First-principles data

crystal	symmetry	system	method	remark	result
B2Pd13	P-1, #2	(103) face	DFT (r2SCAN)	on (103), next to Pd	r2SCAN H2O* dissociation barrier 0.90 eV; ΔE‡_diss from H2O(g) (r²SCAN) 0.33 eV; dissociative chemisorption energy of H2O with fragments on neighbouring sites at the r²SCAN level -0.29 eV; r2SCAN saddle-point energy for H2O dissociation 0.335 eV
β-CrO4P	Cmcm, #63	-	r²SCAN+U+rVV10	-	bulk modulus K 138 GPa
Mg4CdTe5	I-4	-	derived from HSE06, and from the study of doping limits (r²SCAN, against HSE06's band edges)	-	width of the Fermi-level window between the doping limits 2.50 eV
Ca3Y	P4/nmm, #129	-	r²SCAN+rVV10	-	density 2.18 g/cm3; signed distance to the hull of all other phases (positive above) 38 meV atom⁻¹; crystal binding energy relative to isolated atoms 2.71 eV/atom; total DOS at the Fermi energy 1.00 per eV per atom
Ag3Dy3Sb4	I-43d, #220	-	DFT (r2SCAN)	4f moments left out	net magnetic moment μ 0.00 μB/atom
La6In2O	Fm-3m	-	DFT (r2SCAN)	-	site magnetic moment (max.) 0.06 μB; net magnetization 0.00 T; magnitude of the spin polarisation of the Fermi-level density of states 0.00 %; energy of the lowest non-ferromagnetic order relative to the ferromagnetic state -5 meV per magnetic atom
Mg4Mo2O9	C2/c, #15	-	hybrid DFT (HSE06)	-	V/N 10.6 A^3/atom
CuRh3Ti2	P-3m1, #164	-	DFT (r2SCAN)	-	net magnetic moment μ 0.00 μB/atom